According to GFN1-xTB (tight binding), GeC (P3m1, No. 156) (under biaxial strain of -4.5% in the (0001) plane, other dimensions fixed) has an average electron effective mass of 0.38 m_0.